Computed values

With CCSD(T)//ωB97X-D3(BJ), we obtain for gaseous FeF(CO)3 (name: tricarbonylfluoroiron) (remark: not checked against measurements) an anion vertical electron detachment energy (VEDE) of 2.86 eV. With LDA on r2SCAN+rVV10 geometries, we obtain for Mg in place of Hf at the 180° domain wall on (010) in polar orthorhombic (Pca21) HfO2 (with the tetragonal pattern kept and the polar layers in register, charge -2, defect at (0, 0, 0) of the non-polar parent's cell, one defect per 53 Å² of wall, wall moving with oxygen staying in its cation tetrahedron) (remark: not checked against measurements; may be far too low, as this method favours a form midway through the step) a total barrier to moving the same area of domain wall with no defect present of 0.191 eV. With r2SCAN+rVV10, we obtain for the band of the antisymmetric Hf-O stretch of O bonded to four Hf (mixed with the antisymmetric Hf-O stretch of O bonded to three Hf; one mode per cell) at the reacting site after the step HfCl4 → HfCl3* + Cl* on clean monoclinic HfO2(-111) surface (1.3 nm² cell) (remark: the product may have lower forms; less sure, as it couples to atoms that were held) a weight of the assigned motion in the band of 63 %. With GGA-PBEsol, we obtain for F hopping between interstitial positions in cubic zinc telluride (F-43m) (path: the lowest for long-range travel, charge -1) (remark: not checked against measurements) a migration energy barrier of 0.77 eV, a volume of migration, defined as +∂Em/∂p of -0.9 Å³, a biaxial strain sensitivity of the activation energy for migration, (001) plane, tension positive, signed minimum over orientations of -51 meV/%, a biaxial strain sensitivity of the activation energy for migration, (001) plane, tension positive, signed maximum over orientations of 29 meV/%, a (∂Em/∂ε)_min over orientations, uniaxial stress along [110], tension positive of -65 meV/% and a max. dE_m/dε over orientations (uniaxial stress ∥ [110], tensile ε > 0) of 15 meV/%. Calculations on a C atom (in C11H20O2; bonded to 2 C and O) of reacted 2,2,6,6-tetramethyl-3,5-heptanedione (enol) (inserted into a surface Si-N bond) on amorphous Si3N4 with 4.3 NH2 and 4.3 NH per nm² (coverage 0.43 per nm²) with PBEsol ΔSCF on r2SCAN+rVV10 geometries (remark: not checked against measurements; one small patch, and a learned potential made the glass; the surface is metastable, as it has a lower form; other products may be lower) yield a core-level C 1s binding-energy shift (relative to C bonded to O and 2 C in gaseous Hthd, 1.32, 1.37 and 1.51 Å from its heavy neighbours) of -2.03 eV. With PBEsol on HSE06 geometries, we obtain for La on Zr's site next to Y on Zr's site in ZrSiO4 (I41/amd) (charge 0, spin 1, about C1 symmetry, nucleus: O with 1 Si at 1.62 Å, 1 Zr at 2.17 Å and 1 Y at 2.62 Å, 6.99 Å from the atom with the most spin) (remark: the defect's images may have set the spin's place) an isotropic ¹⁷O HFCC of -6.91 MHz, an electron–nuclear dipolar coupling constant T for ¹⁷O (A∥ = A_iso + 2T) of -25.6 MHz, an eQV_zz/h at the ¹⁷O nucleus of -4.87 MHz and an integrated spin magnetization in the atom's Voronoi volume of 0.327 electrons. With HSE06 ΔSCF on r2SCAN geometries, we obtain for a Ga atom (with a share of the trapped electrons; neighbours O at 1.85, 1.86 and 1.90 Å; nearest metal Ga at 2.39 Å; 3.2 Å from the defect) at interstitial H (charge -1; as a hydroxyl; nearest metals Ga at 2.5 Å, Ga at 2.5 Å, Ga at 2.5 Å, Zn at 2.6 Å and Ga at 3.2 Å) in a-Ga-Zn-O (cation ratio Ga:Zn = 5:1) (remark: not checked against measurements; a learned potential made the glass; metals trap two of the electrons; without the cell's charged background, about 0.2 eV higher per unit of positive charge) a Ga 2p core-level binding energy shift relative to the Ga average in the defect-free film of -0.82 eV. Calculations on cubic SrTiO3 (Pm-3m) with Sn on 3.7% of the Ti sites (6.2×10²⁰ cm⁻³) (periodic array of neutral dopants, at the undoped r2SCAN lattice, no spin-orbit coupling) with LAK on r2SCAN geometries (remark: not checked against measurements) yield a calculated energy gap of the pure host crystal of 2.488 eV. Calculations on acetic acid adsorbed on diamond(111), with one H on each top C atom (coverage 1.14 per nm², intact) with r2SCAN+rVV10 yield an E_def(surface) of 0.00 eV, an adsorbate strain energy (distortion/interaction analysis) of 0.00 eV, an adsorbate-surface interaction energy relative to the deformed fragments of -0.29 eV and a non-local van der Waals contribution to the adsorption energy of -0.21 eV. With r2SCAN with half a core hole, we obtain for an O atom (neighbours Ga at 1.80 Å (which has 4 O), Ga at 1.87 Å (5 O), Ga at 1.88 Å (5 O)) in a-Ga-Zn-O (cation ratio Ga:Zn = 1:1) (defect-free, quenched sample 2, 1 eV broadening, energy scale calibrated to ZnO's measured peak) (remark: such values missed their lab check; a learned potential made the glass) an oxygen K-edge photoabsorption onset (defined by σ reaching 0.25 Mb) of 533.10 eV, an O K-edge XAS centroid (528–548 eV) of 539.96 eV, a 1st peak energy in O K-XANES (of 3 peaks) of 534.9 eV, an energy of the 2nd of 3 maxima in the oxygen K-edge X-ray absorption spectrum of 539.4 eV and a hν at O K-edge XAS peak 3 of 3 of 542.2 eV. With r2SCAN on HSE06 geometries, we obtain for the Hf_Al-Hf_Al complex in theta-aluminium oxide (charge +1, spin 1/2, on the Al site with 6 O at a mean 1.93 Å and the Al site with 6 O at a mean 1.93 Å, about Cs symmetry, nucleus: Al with 6 O at 1.83 to 2.05 Å, 3.15 Å from the atom with the most spin) a ²⁷Al quadrupolar coupling constant of 5.01 MHz and an integrated spin magnetization in the atom's Voronoi volume of 0.002 electrons. Calculations on the W_Hf-N_O complex in ordered Hf0.5Zr0.5O2 (Pc) (an ordered alloy, in its lowest form at each charge) with r²SCAN (remark: the supercell may bias an open shell's anisotropy; not checked against measurements) yield a lowest principal elastic dipole moment at charge -1 and EF = Ev (positive sign: defect expands the lattice) of -2.9 eV, an intermediate principal value of the force dipole tensor (elastic dipole, positive for dilation of the crystal) in the -1 charge state, EF at the valence band top of 2.1 eV and a most positive principal value of the elastic dipole tensor for charge state -1, Fermi level pinned at the VBM (positive for an expansive defect) of 2.7 eV. Calculations on randomly placed Mo atoms on Ta sites in Ta (Im-3m) (6.0 per 100 lattice sites) with r2SCAN on PBEsol geometries yield a density of states at the Fermi level of 1.1 states/(eV atom). With rev-vdW-DF2, we obtain for the band of the bend of OH bonded to Si (mixed with the Si-O stretch of OH bonded to Si; motion of the slab's own bonds; the 2nd highest in wavenumber of 3 such; one mode per cell) at the reacting site before the step Hf-O-H* + TiCl4 → Hf-O-TiCl3* + HCl (earlier: HfCl4 binds at O-H and loses Cl as HCl, then H2O replaces the grafted group's Cl with OH, releasing HCl (three times)) on α-cristobalite SiO2(101) with 4.9 single silanols per nm² (1.6 nm² cell) (remark: such values missed their lab check in r2SCAN+rVV10) a harmonic frequency ω of 977 cm⁻¹. With r2SCAN+rVV10//rev-vdW-DF2, we obtain for the surface reaction SiClF_ads → SiCl_ads + F_ads on tetragonal MoSi2(110) terminated by both Mo and Si atoms (remark: the same calculation in rev-vdW-DF2 missed its lab check) an activation energy from the adsorbed reactant of 0.97 eV. With GGA-PBEsol, we obtain for the point defect La_In in wurtzite indium mononitride (neutral) a La–N distance to the 3 nearest N neighbors of 2.33 Å and a La–N distance (4th nearest N atom) of 2.36 Å.